{"compound": "trigonal Sn3CO8", "space_group": "P3m1", "system": "keeping the Sn3SiO8 lattice", "method": "DFT (PBE)", "avg. NN distance rNN [angstrom]": 1.728, "mean C-site bond distance (CN = 4) [angstrom]": 1.434}
{"compound": "cubic PTO", "method": "DFT (PBE)", "minimum optical phonon frequency ω_min at the Γ point (imaginary modes negative) [cm^-1]": -189.4, "average electronic part of the relative permittivity": 8.499, "measured": "PbTiO3 (P4mm): electronic permittivity 7 (300 K)"}
{"compound": "LaSc", "space_group": "P4/mmm", "system": "-2% biaxial strain in the (001) plane", "method": "PET-OMat-S (machine-learned potential)", "remark": "without LO-TO splitting", "top zone-centre optical mode [cm^-1]": 149}
{"compound": "monoclinic IrCuAl", "space_group": "C2/m", "method": "PET-MAD-S 1.6 (machine-learned potential)", "volume [Å^3/atom]": 13.2}